First-principles data

Within r²SCAN on r²SCAN+rVV10 geometries, a surface Ge atom (bonded to 3 Ge, and to C and Al of the adsorbate; 0.4 Å below the adsorbate-free surface's top heavy atom) beside intact adsorbed AlMe3 on clean Ge(100)-p(2×2) with buckled dimers (coverage 0.78 × 10¹⁴ cm⁻²) (remark: at best metastable, as a reacted form is lower) is found to have a ground-state Bader charge of Ge of 0.19 e and a Ge Bader charge (core-hole state, incl. hole charge) of -0.08 e.